First-principles data

| compound | space group | system | functional | result |
|---|---|---|---|---|
| magnesium gallium carbide (Mg3GaC) | Pm-3m, No. 221 | - | RPBE | N(E) within ~0.2 eV of EF 0.345 states/eV per atom; Hill shear modulus 38.72 GPa; E_VRH 95.50 GPa; elastic modulus C11 114.0 GPa; elastic modulus C12 32.51 GPa; elastic modulus C44 37.42 GPa |
| lanthanum bismuth titanium oxide (LaBiTi2O6) | P4/mmm, No. 123 | 4 GPa | PBEsol | N(E) within ~0.2 eV of EF 0.584 states/eV per atom |